Sc$_2$MgZn [P4/mmm] / r2SCAN / resistivity times mean free path, ρλ (along c) 16.10 10⁻¹⁶ Ω m²
Ni$_2$Cu$_3$ [P-3m1] / PBEsol / resistivity times mean free path, ρλ (along c) 10.50 10⁻¹⁶ Ω m²
BaLa$_2$Cd [P4mm] / r2SCAN / resistivity times mean free path, ρλ (along c) 25.45 10⁻¹⁶ Ω m²
BaIrRhB$_2$ [I-4m2] / r2SCAN (remark: doubtful) / resistivity times mean free path, ρλ (along c) 46.80 10⁻¹⁶ Ω m²
Ta$_3$Nb$_2$ [I4/mmm] / r2SCAN / resistivity times mean free path, ρλ (along c) 4.968 10⁻¹⁶ Ω m²
Sc$_2$In$_2$C [R-3m] / r2SCAN / resistivity times mean free path, ρλ (along c) 112.7 10⁻¹⁶ Ω m²
Zn$_3$Al [P-6m2] / PBEsol / resistivity times mean free path, ρλ (along c) 5.850 10⁻¹⁶ Ω m²
V3Mo2 [I4/mmm], on the lattice of Ti3Mo2 / PBEsol / resistivity times mean free path, ρλ (along c) 8.667 10⁻¹⁶ Ω m²
ScHf$_3$Zr$_2$ [P-62m] / r2SCAN / resistivity times mean free path, ρλ (along c) 24.23 10⁻¹⁶ Ω m²
platinum monosilicide [P4/nmm] / PBEsol / resistivity times mean free path, ρλ (along c) 21.49 10⁻¹⁶ Ω m²
CaNi$_3$Al$_2$ [P6/mmm] / r2SCAN / resistivity times mean free path, ρλ (along c) 6.594 10⁻¹⁶ Ω m²
AlTiTa [P4/nmm] / r2SCAN / resistivity times mean free path, ρλ (along c) 44.85 10⁻¹⁶ Ω m²
Ru$_5$Cu [P-62m], using the Ru$_5$Pt cell parameters / PBEsol / resistivity times mean free path, ρλ (along c) 9.057 10⁻¹⁶ Ω m²
Ti2Si [P4/nmm] / r2SCAN / resistivity times mean free path, ρλ (along c) 21.68 10⁻¹⁶ Ω m²
LaIr$_2$Al$_2$ [I4/mmm], using the LaIr$_2$Ga$_2$ cell parameters / r2SCAN / resistivity times mean free path, ρλ (along c) 8.498 10⁻¹⁶ Ω m²
CaMgLaAg [P4mm] / PBEsol / resistivity times mean free path, ρλ (along c) 41.09 10⁻¹⁶ Ω m²
Zr$_2$Cu$_2$GaAl [P-6m2] / r2SCAN / resistivity times mean free path, ρλ (along c) 10.35 10⁻¹⁶ Ω m²
Sc2Ag2C [R-3m] / r2SCAN / resistivity times mean free path, ρλ (along c) 41.64 10⁻¹⁶ Ω m²
Y$_2$Al [I4/mcm] / PBEsol / resistivity times mean free path, ρλ (along c) 12.62 10⁻¹⁶ Ω m²
SrMgAl4 [P6/mmm], on the lattice of SrMgGa4 / r2SCAN / resistivity times mean free path, ρλ (along c) 17.78 10⁻¹⁶ Ω m²
Ca$_2$AgZn$_3$ [R-3m] / r2SCAN / resistivity times mean free path, ρλ (along c) 15.94 10⁻¹⁶ Ω m²
MoAlC [P4/nmm], using the NbAlC cell parameters / r2SCAN / resistivity times mean free path, ρλ (along c) 35.05 10⁻¹⁶ Ω m²
AuSn$_2$In [I4/mmm] / PBEsol / resistivity times mean free path, ρλ (along c) 8.841 10⁻¹⁶ Ω m²
Zr2S [P63/mmc] / r2SCAN / resistivity times mean free path, ρλ (along c) 22.90 10⁻¹⁶ Ω m²